Calculated properties

rVV10 gives Hf2Ti2SSe7 (P3m1) (+2% biaxial strain in the (0001) plane) a DOS within ~0.4 eV of E_F of 0.353 states/eV per atom, an energy relative to the unstrained structure of 7.012 meV/atom and a ⟨σ_∥⟩ (tension positive) of 2.329 GPa.
r²SCAN predicts that Rh3In (I4/mmm, #139) (at the lattice parameters of Pd3In) has a DOS within ~0.2 eV of E_F of 1.042 states/eV per atom, an average Fermi velocity of 1.787 10⁵ m/s, a polarization-averaged intraband plasma energy of 2.635 eV, an in-plane Drude plasma frequency of 2.698 eV, a Drude plasma frequency for light polarized along c of 2.503 eV and an orientation-averaged ρλ product of 23.11 10⁻¹⁶ Ω m².
r²SCAN gives ZrMoC (P31m, #157) (at the lattice parameters of TiMoC) a DOS within ~0.2 eV of E_F of 0.522 states/eV per atom.
PBEsol predicts that Mg3GeS4 (I-42m, #121) has a static dielectric constant ε_0 of 10.3.
r²SCAN predicts that AuCuIn2S4 (I-4, #82) (remark: without LO-TO splitting) has a highest optical phonon frequency at Γ of 320 1/cm.
HSE06 predicts that Hf2CuNi3Al2 (P-4m2) has an enthalpy of formation of -0.57 eV/atom.
HSE06 gives NbMo2Si6 (C222) (+2% biaxial strain in the (001) plane) a DOS within ~0.2 eV of E_F of 0.223 states/eV per atom, an energy relative to the unstrained structure of 14.43 meV/atom and a ⟨σ_∥⟩ (tension positive) of 8.185 GPa.
PBEsol+D3(BJ) predicts that MgCd2S2Se (Imm2, #44) has a lowest zone-centre optic mode frequency (negative when imaginary) of 40.82 1/cm.
PBEsol gives SrZnSi2N4 (I-4) an enthalpy of formation of -0.97 eV/atom.
MACE-MPA-0 (machine-learned potential) gives NaLi4NBr2 (R-3m, #166) an elastic modulus C44 of 24.28 GPa, an isotropic Poisson ratio (VRH) of 0.222, a longitudinal sound velocity v_l (polycrystalline) of 4.960 km/s, a transverse elastic wave velocity in the polycrystal of 2.964 km/s and a θ_D from elastic constants of 382.3 K.
SOGGA11-X predicts that Ba2InO3Br (P4/nmm, #129) has a calculated direct gap E_g,dir of 5.707 eV.
PET-OMat-S (machine-learned potential) predicts that Au2CuSiTe4 (I-4) (remark: without LO-TO splitting) has a highest optical phonon frequency at Γ of 304 1/cm.